Calculations on a freestanding (100)-oriented monoclinic HfO2 (P21/c) thin film with a thickness of 6 cation layers (with 2 × (O replaced by 2 F) on each face per 27 Å² cell) with r2SCAN+rVV10 (remark: not checked against measurements) yield a deviation of the cation interplanar spacing d_1,2 from its bulk value (planes indexed from the surface, averaged over the two film surfaces) of 12.1 %, a deviation of the cation interplanar spacing d_2,3 from its bulk value (planes indexed from the surface, averaged over the two film surfaces) of -1.0 % and a deviation of the cation interplanar spacing d_3,4 from its bulk value (planes indexed from the surface, averaged over the two film surfaces) of 2.5 %.